Formula; Space group; Case; Theory; Remark; Lowest optical phonon at the zone centre (negative if imaginary) [cm⁻¹]
NbW2Pt2Al4; C222; -; PET-OMAD-S (machine-learned potential); -; -91.13
ZrPt6Cu; P4/mmm; -; PET-MAD-S 1.6 (machine-learned potential); -; 73.22
SnSb2Se2Te2; Imm2; -; PET-MAD-S 1.6 (machine-learned potential); -; -108.4
Sc4PtCo2Ga; R-3m; -; PET-OMat-S (machine-learned potential); -; 81.63
CuInOTe; P4/nmm; -; SevenNet-l3i5 (machine-learned potential); -; -36.75
Co2Pt2Ni3; Cmmm; -; MACE-MPA-0 (machine-learned potential); -; 40.47
borazine (BNH2); -; -; HSE06+D3(BJ); -; 42.84
NbCu2; P6/mmm; -; PBEsol; -; 109.9
CoPtNi2; I-4m2; -; EAM (force field); -; 147.5
SrRuO3; P21/m; -; HSEsol; -; 118.3
C2H6N10O2; P-1; at 6 GPa; PET-OMat-S+D3(BJ) (machine-learned potential); doubtful: it relaxed to a cell whose proportions differ from the given one's by over 8%; 81.77
CrPt2; Immm; -; SevenNet-0 (machine-learned potential); "not the ground state; doubtful: it relaxed to a cell whose proportions differ from the given one's by over 8%"; 84.43
Y5CoAu4; P4/mmm; -; PET-OMat-S (machine-learned potential); -; 29.18
Y4ZrN5; I4/m; -; PET-MAD-S 1.6 (machine-learned potential); -; 88.40
Hf2Co6C; Fm-3m; -; PET-OMat-S (machine-learned potential); -; 97.72
Hf4AlC2Se; P-6m2; -; PET-MAD-S 1.6 (machine-learned potential); -; 64.50
Mg4MnPd5; P4/mmm; -; PBEsol; not the ground state; 56.75
Ta4CoW5; P4/mmm; -; PET-OMat-S (machine-learned potential); -; 40.21
ordered Sn0.5Ge2.5C; Pmm2; -; PET-OMat-S (machine-learned potential); -; 82.30
Ca4Ni4Pb; C2/m; -; PBEsol; -; 61.76
Ca8Mg6AlCd; Cmmm; -; SevenNet-l3i5 (machine-learned potential); -; 18.35
Mn2OsSi; F-43m; -; PBEsol; -; 244.3
MgBeCd2Te4; P3m1; -; PET-MAD-S 1.6 (machine-learned potential); -; 24.60
Ca2Pd2Sn3Pb; Cm; -; PET-OMat-S (machine-learned potential); -; 47.01
GaAl2B2As5; R3m; -; PET-MAD-S 1.6 (machine-learned potential); -; 57.45
DyCuPb; F-43m; -; PBEsol; -; 121.9
HfSnS2Se2; Cm; -; rVV10; -; 43.39
ordered Cs0.5K0.5GeP; P3m1; -; PET-OMat-S (machine-learned potential); -; 47.13
ordered Zr0.5Ti0.5SnS4; C2/m; -; PET-OMAD-S (machine-learned potential); -; 34.67
VRh2Ga; I4/mmm; -; MACE-MPA-0 (machine-learned potential); -; 116.5
In2SnF6; Fm-3m; -; PBEsol; -; -54.66
ScInGa2S6; Imm2; -; MACE-MPA-0 (machine-learned potential); -; -102.2